Compound & Symmetry & Case & Theory & Remark & Work function [eV] \\
\hline
Pt$_{2}$SSe$_{3}$ & - & arsenic substituting for selenium (site 2 of 2) in a sheet, 1-in-12 replacement & r²SCAN+SOC & doubtful & 5.59 \\
Ta4Rh5 & I4/mmm & (100) surface, 4.2 Å film & DFT (PBEsol) & - & 4.55 \\